DFT results

Compound & Symmetry & Case & Method & DOS near E$_F$ (about ±0.2 eV) [states/eV per atom] & Strain-induced change in total energy [meV atom⁻¹] & Mean in-plane stress (negative in compression) [GPa] \\
\hline
TlInS & Cmcm & -2.4% biaxial strain in the (001) plane & r2SCAN meta-GGA & 0.186 & 8.302 & -2.028 \\